First-principles data

Crystal & System & Theory & Remark & Result \\
\hline
low quartz (O2Si) & substitutional As on the Si site paired with substitutional Sn on the Si site, charge 0, spin 1/2, about C1 symmetry, nucleus: O with 1 As at 1.74 Å and 1 Sn at 1.93 Å, 1.74 Å from the atom with the most spin & r2SCAN on HSE06 geometries & this charge is never the stable one; in a test radical the isotropic part was over 25% off the all-electron value & isotropic ¹⁷O hyperfine coupling a -14.2 MHz; axial ¹⁷O hyperfine coupling b (A∥ = a + 2b) -5.52 MHz \\
acid hydrolysis of the Si–Ge bond in the SiGe cluster model Si(GeH3)2(OH)-GeH3 by aqueous H3O⁺ & reactants plus 3 explicit H2O, etchant conc. 1 M, direct non-adduct route & LC-ωPBE-D3(BJ)/SMD//B3LYP-D4 & this method missed its lab check; probably too high, as the hydronium must stay beside the bond; ωB97M-V's barriers for Ge and SiGe are far above those from measured etch rates & Gibbs energy barrier at 25 °C (largest rise from the reactants or any minimum reached first) 156.0 kJ/mol; log10 of the Eyring rate per bond in s⁻¹ (25 °C, 1 mol/L of etchant) -14.5 \\
AlSb (F-43m) with C on 1.56% of the Al sites (2.7×10²⁰ cm⁻³) & periodic array of neutral dopants, at the undoped r2SCAN+rVV10 lattice, no spin-orbit coupling & TASK on r2SCAN geometries & not checked against measurements & calculated change in the band gap on doping (between the host-like band edges) -0.045 eV \\
amorphous In-Ga-Zn oxide (In:Ga:Zn = 1:1:2) & O atom (bonded to 2 In and 1 Zn; to 2 In and 2 Zn without the defect; 3.76 Å from the defect) at interstitial H (charge +1; as a hydroxyl; nearest metals Zn at 2.3 Å, Zn at 2.4 Å, Ga at 2.8 Å, Zn at 3.1 Å and Ga at 3.2 Å) & r2SCAN meta-GGA & not checked against measurements; a learned potential made the glass; without the cell's charged background, about 0.2 eV higher per unit of positive charge; with the core hole its sign may differ & initial-state O 1s binding-energy shift (relative to its element's mean in the defect-free film) -0.16 eV; initial-state O 1s binding-energy shift (relative to the same atom without the defect) 0.01 eV \\
amorphous InGaO_x (In/Ga = 3/1) & O atom (bonded to 2 In and 1 Ga; 3.39 Å from the defect) at interstitial H (charge -1; as H on metal; nearest metals Ga at 1.6 Å, Ga at 2.9 Å, In at 2.9 Å, In at 3.0 Å and Ga at 3.2 Å) & r2SCAN meta-GGA & not checked against measurements; a learned potential made the glass; usually not the lowest form at this charge; without the cell's charged background, about 0.2 eV higher per unit of positive charge; with the core hole its sign may differ & initial-state O 1s binding-energy shift (relative to its element's mean in the defect-free film) -0.53 eV; initial-state O 1s binding-energy shift (relative to the same atom without the defect) 0.03 eV \\
O interstitial in amorphous In-Ga-Zn-O (In:Ga:Zn = 2:1:2) & site mean & HSE06 (relaxed in HSE06) & a learned potential made the glass; not checked against measurements; it may sooner change its charge at most sites; a lower hop is often missed & lowest single-hop barrier (charge 0, the O-O bond passes to another pair of O) 1.44 eV \\
pre-reaction complex of the gas-phase protolysis Nb(CH3O)F4 + CH3OH → Nb(CH3O)2F3 + HF & multiplicity: singlet & ωB97X-D3(BJ) & - & entropy at 298 K and 1 bar relative to the separated reactants -153.7 J/(mol K); total Hirshfeld charge on the first reactant's atoms -0.21 e \\
atomic Cl adsorbed on Si-terminated tetragonal WSi2(112) precovered with 8.0 Cl per nm² & 1.24 nm² cell & optB88-vdW//rev-vdW-DF2 & the same calculation in rev-vdW-DF2 missed its lab check on clean surfaces; the surface itself rearranges; the layer rearranges into a lower form than its reference; the layer has a lower arrangement that the search missed; may include a further rebuilding of the surface & adsorption energy (negative if bound) -2.96 eV \\
Ir(111), with a quarter layer of O in fcc hollows (2×2), after adsorbing 15.7 F per nm² & reaction F(g) → F(surface), 1.02 nm² cell & r2SCAN+rVV10 & this method missed its lab check; a rebuilt layer, which a real surface needn't reach & mean reaction energy (from zero up to this coverage) -3.07 eV \\
a-Si:H supercell of composition H12Si108 (hydrogen atomic fraction 10%) & reaction Si-H + HBr → Si-Br + H2 of one molecule with one Si-H bond, one typical site, bond length 1.5 Å, first shell of attacked Si: H 1.50 Å, Si 2.33 Å, Si 2.35 Å, Si 2.48 Å, first shell of leaving H: 1 Si & r2SCAN on r2SCAN+rVV10 geometries & barely checked against measurements; a learned potential made the glass; probably about 0.2 eV too low, to judge by coupled cluster on molecules & activation barrier (from the molecule's lowest state beside the bond) 0.08 eV \\
initially bare β-Si3N4(10-10), after adsorbing 4.5 H per nm² & 1.32 nm² cell & r2SCAN+rVV10 & a rebuilt layer, which a real surface needn't reach & mean Bader charge (added H bonded to 1 Si) -0.71 e; mean H-Si bond length (added H bonded to 1 Si) 1.475 Å \\
amorphous In-Ga-Zn oxide (In:Ga:Zn = 4:1:1) & In atom (with a share of the trapped electrons; neighbours O at 2.08, 2.09, 2.15 and 2.22 Å; nearest metal In at 3.08 Å; 2.03 Å from the defect) at an O vacancy (charge 0; the missing O was bonded to 4 In; nearest metals In at 1.8 Å, In at 2.0 Å, In at 2.4 Å, In at 2.7 Å and In at 3.6 Å) & r2SCAN meta-GGA & not checked against measurements; a learned potential made the glass; it may ionize in a larger cell; with the core hole its sign may differ & initial-state In 1s binding-energy shift (relative to its element's mean in the defect-free film) 0.36 eV; initial-state In 1s binding-energy shift (relative to the same atom without the defect) 0.30 eV \\
an extra Mn atom in porous organosilicate glass (SiCOH) with two methyl groups to three Si & charge +2, mean over cells' lowest sites & r2SCAN meta-GGA & the glass is a bond-switching model & Bader charge of Mn 1.55 e; net spin moment 5 μB \\
amorphous InZnO_x (In/Zn = 5/1) & O atom (bonded to 4 In; 2.52 Å from the defect) at an O vacancy (charge +2; the missing O was bonded to 4 In; nearest metals In at 2.0 Å, In at 2.5 Å, In at 2.9 Å, In at 3.0 Å and Zn at 3.2 Å) & r2SCAN meta-GGA & not checked against measurements; a learned potential made the glass; includes a lasting rearrangement of the glass; without the cell's charged background, about 0.2 eV higher per unit of positive charge; with the core hole its sign may differ & initial-state O 1s binding-energy shift (relative to its element's mean in the defect-free film) 0.65 eV; initial-state O 1s binding-energy shift (relative to the same atom without the defect) 0.19 eV \\
bare CoSi2(111), ending in a Si-Co-Si trilayer & ordered monolayer of the carboxylic acid C9H18O2 (R-COOH → RCOO* + ½ H2, R = octyl), 5.47 molecules per nm², 2 per cell & BEEF-vdW on rev-vdW-DF2 geometries & not checked against measurements; includes a rearrangement of the surface & reaction energy per molecule (from the uncoated surface and the gas, negative if favourable) -0.38 eV \\
In-Ga-Zn oxide (amorphous, 1:1:4 metal atomic ratio) & Zn atom (bonded to 4 O; 3.17 Å from the defect) at interstitial H (charge -1; as H on metal; nearest metals Zn at 1.9 Å, In at 1.9 Å, Zn at 2.2 Å, Zn at 2.5 Å and Zn at 3.2 Å) & r2SCAN meta-GGA & not checked against measurements; a learned potential made the glass; usually not the lowest form at this charge; includes a lasting rearrangement of the glass; without the cell's charged background, about 0.2 eV higher per unit of positive charge; with the core hole its sign may differ & initial-state Zn 1s binding-energy shift (relative to its element's mean in the defect-free film) 0.07 eV; initial-state Zn 1s binding-energy shift (relative to the same atom without the defect) -0.09 eV \\